Calculated properties

Al6Ni2PtRh3 in P4mm, #99, -2.25% biaxial strain in the (001) plane, other dimensions held | DFT (PBEsol) | electronic density of states near the Fermi level (within about 0.4 eV): 0.360 states/eV per atom | strain energy: 17.62 meV per atom | avg. in-plane stress (+ = tension): -10.19 GPa